When a neutral N vacancy in HfZrCN in R3m (28-atom cell, from the pure elements) is calculated with MACE-MPA-0 (machine-learned potential), the formation energy is 3.49 eV.
We ran SevenNet-0 (machine-learned potential) on the Zr$_{\mathrm{Os}}$[0] defect (6-fold site) in ZrOs$_2$ in #194 (36-atom supercell, Os-rich conditions) and found that its formation energy is 1.72 eV.
When the Va$_{\mathrm{C}}$[0] defect (site 2 of 2) in Nb$_4$C$_3$N in #42 (24-atom cell, chemical potentials of the pure elements) is calculated with SevenNet-0 (machine-learned potential), the formation energy is 0.83 eV.
When the Va$_{\mathrm{O}}$[0] defect (3-fold site) in Na$_2$NbSbO$_6$ in #146 (40-atom cell, chemical potentials of the pure elements) is calculated with MACE-MPA-0 (machine-learned potential), the formation energy is 3.74 eV.